Calculated properties

formula	system	method	remark	overall reaction energy per atom removed [eV]
amorphous AlF3	reaction Al* + 3 F* + 3 Sn(acac)2(g) → Al vacancy + Al(acac)3(g) + 3 SnF(acac)(g) at a top Al atom (originally bonded to 5 F), 1.39 nm² cell	r2SCAN+rVV10	this method missed its lab check on which materials etch; one site of one small amorphous model	2.49
F-terminated m-HfO2(-111) (18.3 F nm⁻²)	reaction Hf* + 4 F* + Hacnac(g) → Hf vacancy + HfF3(acnac)(g) + HF(g) (acnac = 4-iminopent-2-en-2-olate) at a top Hf atom (originally bonded to already come out onto the surface, 6.3 Å from its site, and has 6 F), 1.31 nm² cell of a rebuilt version of the surface	r2SCAN+rVV10	this method missed its lab check on which materials etch; the surface has many rebuilt forms, and lower ones may exist; the surface is metastable, as it has a lower form	2.59